MgCeNi4 (space group F-43m), magnesium-site lithium, 1 in every 8 substituted by r2SCAN (remark: doubtful: it includes the strain energy of another functional's geometry) -> substitution energy 0.26 eV
SrCa5Te6 (space group C2/m), tellurium-site selenium (site 1 of 2), 1 in every 18 substituted by PBEsol -> substitution energy -0.61 eV
Hf2Ti3N4 (space group P-3m1), nitrogen-site carbon (site 2 of 2), 1 in every 16 substituted by r2SCAN -> substitution energy 1.39 eV
Pt2AgGa (space group P4/mmm), gallium-site aluminum, 1 in every 8 substituted by HSE06 -> substitution energy -1.03 eV